DFT results

[HSE06 on r2SCAN geometries] amorphous multicomponent oxide with In, Ga and Zn cations in a mole ratio of 3:1:1, H atom (neighbours Zn at 1.80 Å (which has 5 O), In at 1.93 Å (4 O); nearest O at 2.59 and 2.71 Å) at an O vacancy holding one H (charge -1; as H on metal; the missing O was bonded to 2 In, 1 Ga and 1 Zn; nearest metals Zn at 2.0 Å, Ga at 2.1 Å, In at 2.3 Å, In at 2.5 Å and In at 3.2 Å) (remark: such values missed their lab check, which had only other elements; a learned potential made the glass; it may ionize in a larger cell; metals trap two of the electrons, and in HSE06 such forms are almost never as stable as charge +1): C_Q (e²qQ/h) of ²H = 0.059 MHz, ηQ = 0.12
[HSE06 on r2SCAN geometries] amorphous In-Zn oxide (In:Zn = 1:3), H atom (of a hydroxyl; nearest O at 0.977 and 1.93 Å; its O has Zn at 2.03 Å (which has 5 O), Zn at 2.19 Å (3 O), Zn at 2.19 Å (5 O)) at interstitial H (charge -1; as a hydroxyl; nearest metals Zn at 2.5 Å, Zn at 2.6 Å, Zn at 2.7 Å, Zn at 2.7 Å and Zn at 2.8 Å) (remark: such values missed their lab check, which had only other elements; a learned potential made the glass; it may ionize in a larger cell; metals trap two of the electrons, and in HSE06 such forms are almost never as stable as charge +1; includes a lasting rearrangement of the glass): C_Q (e²qQ/h) of ²H = 0.259 MHz, ηQ = 0.05
[HSE06 on r2SCAN geometries] amorphous In-Zn-O with In:Zn = 2:1, H atom (of a hydroxyl; nearest O at 0.990 and 1.58 Å; its O has Zn at 1.96 Å (which has 4 O), In at 2.12 Å (6 O)) at interstitial H (charge -1; as a hydroxyl; nearest metals In at 2.5 Å, Zn at 2.5 Å, In at 2.6 Å, In at 2.7 Å and In at 3.0 Å) (remark: such values missed their lab check, which had only other elements; a learned potential made the glass; it may ionize in a larger cell; metals trap two of the electrons, and in HSE06 such forms are almost never as stable as charge +1): C_Q (e²qQ/h) of ²H = 0.209 MHz, ηQ = 0.05
[DFT (r2SCAN)] amorphous multicomponent oxide with In, Ga and Zn cations in a mole ratio of 1:1:4, H atom (neighbours Zn at 1.63 Å (which has 3 O), Ga at 1.74 Å (4 O); nearest O at 2.32 and 2.47 Å) at an O vacancy holding one H (charge -1; as H on metal; the missing O was bonded to 2 Ga and 2 Zn; nearest metals Zn at 1.3 Å, Ga at 1.9 Å, Ga at 2.4 Å, Zn at 2.5 Å and Zn at 2.9 Å) (remark: such values missed their lab check, which had only other elements; a learned potential made the glass; metals trap two of the electrons, and in HSE06 such forms are almost never as stable as charge +1): C_Q (e²qQ/h) of ²H = 0.063 MHz, ηQ = 0.33
[LAK on r2SCAN geometries] amorphous In-Ga-Zn oxide (In:Ga:Zn = 4:1:1), H atom (of a hydroxyl; nearest O at 0.987 and 1.89 Å; its O has Zn at 2.12 Å (which has 5 O), In at 2.18 Å (5 O), In at 2.34 Å (6 O)) at interstitial H (charge +1; as a hydroxyl; nearest metals In at 2.5 Å, Zn at 2.5 Å, In at 2.6 Å, In at 2.8 Å and In at 3.0 Å) (remark: such values missed their lab check, which had only other elements; a learned potential made the glass): C_Q (e²qQ/h) of ²H = 0.232 MHz, ηQ = 0.06
[LAK on r2SCAN geometries] amorphous In-Ga oxide (In:Ga = 1:5), H atom (neighbours Ga at 1.89 Å (which has 5 O), In at 1.94 Å (6 O); nearest O at 2.46 and 2.59 Å) at interstitial H (charge -1; as H on metal; nearest metals Ga at 1.9 Å, In at 1.9 Å, Ga at 3.0 Å, Ga at 3.2 Å and Ga at 3.5 Å) (remark: such values missed their lab check, which had only other elements; a learned potential made the glass; usually not the lowest form at this charge): C_Q (e²qQ/h) of ²H = 0.039 MHz, ηQ = 0.40
[LAK on r2SCAN geometries] amorphous multicomponent oxide with In, Ga and Zn cations in a mole ratio of 3:2:1, H atom (neighbours Ga at 1.68 Å (which has 3 O), Ga at 1.79 Å (3 O); nearest O at 2.64 and 2.69 Å) at an O vacancy holding one H (charge +1; as H on metal; the missing O was bonded to 2 In and 2 Ga; nearest metals Ga at 1.8 Å, Ga at 2.1 Å, In at 2.5 Å, In at 2.6 Å and In at 3.6 Å) (remark: such values missed their lab check, which had only other elements; a learned potential made the glass): C_Q (e²qQ/h) of ²H = 0.053 MHz, ηQ = 0.68
[LAK on r2SCAN geometries] amorphous In-Ga oxide (In:Ga = 1:2), H atom (neighbours Ga at 1.59 Å (which has 4 O); nearest O at 2.41 and 2.52 Å; H at 2.29 Å) at an O vacancy holding two H (charge 0; as two H on metals; the missing O was bonded to 3 Ga; nearest metals Ga at 1.9 Å, Ga at 2.3 Å, Ga at 2.4 Å, Ga at 2.9 Å and Ga at 3.0 Å) (remark: such values missed their lab check, which had only other elements; a learned potential made the glass): C_Q (e²qQ/h) of ²H = 0.065 MHz, ηQ = 0.27
[LAK on r2SCAN geometries] amorphous multicomponent oxide with In, Ga and Zn cations in a mole ratio of 5:1:6, H atom (of a hydroxyl; nearest O at 0.976 and 2.04 Å; its O has Zn at 1.94 Å (which has 4 O), In at 2.14 Å (5 O)) at interstitial H (charge -1; as a hydroxyl; nearest metals Zn at 2.3 Å, In at 2.5 Å, Ga at 2.8 Å, In at 3.0 Å and Zn at 3.2 Å) (remark: such values missed their lab check, which had only other elements; a learned potential made the glass; it may ionize in a larger cell; metals trap two of the electrons, and in HSE06 such forms are almost never as stable as charge +1; includes a lasting rearrangement of the glass): C_Q (e²qQ/h) of ²H = 0.263 MHz, ηQ = 0.08
[DFT (r2SCAN)] amorphous Ga-Zn-O with Ga:Zn = 1:1, H atom (neighbours Zn at 1.73 Å (which has 3 O), Zn at 1.78 Å (4 O), Ga at 2.09 Å (4 O); nearest O at 2.53 and 2.53 Å) at an O vacancy holding one H (charge +1; as H on metal; the missing O was bonded to 1 Ga and 3 Zn; nearest metals Zn at 1.7 Å, Zn at 2.0 Å, Ga at 2.1 Å, Zn at 2.9 Å and Ga at 3.4 Å) (remark: such values missed their lab check, which had only other elements; a learned potential made the glass): C_Q (e²qQ/h) of ²H = 0.047 MHz, ηQ = 0.79
[HSE06 on r2SCAN geometries] amorphous In-Ga-O with In:Ga = 2:1, H atom (of a hydroxyl; nearest O at 0.989 and 1.67 Å; its O has In at 2.13 Å (which has 6 O), In at 2.29 Å (6 O), In at 2.31 Å (5 O)) at interstitial H (charge +1; as a hydroxyl; nearest metals In at 2.3 Å, In at 2.6 Å, In at 2.7 Å, In at 2.7 Å and Ga at 3.0 Å) (remark: such values missed their lab check, which had only other elements; a learned potential made the glass): C_Q (e²qQ/h) of ²H = 0.219 MHz, ηQ = 0.06
[LAK on r2SCAN geometries] amorphous multicomponent oxide with In, Ga and Zn cations in a mole ratio of 1:2:1, H atom (of a hydroxyl; nearest O at 0.980 and 2.12 Å; its O has Ga at 1.89 Å (which has 4 O), Ga at 1.99 Å (5 O)) at interstitial H (charge -1; as a hydroxyl; nearest metals Ga at 2.4 Å, Ga at 2.4 Å, In at 2.8 Å, Ga at 2.9 Å and Ga at 3.0 Å) (remark: such values missed their lab check, which had only other elements; a learned potential made the glass; it may ionize in a larger cell; metals trap two of the electrons, and in HSE06 such forms are almost never as stable as charge +1; includes a lasting rearrangement of the glass): C_Q (e²qQ/h) of ²H = 0.250 MHz, ηQ = 0.15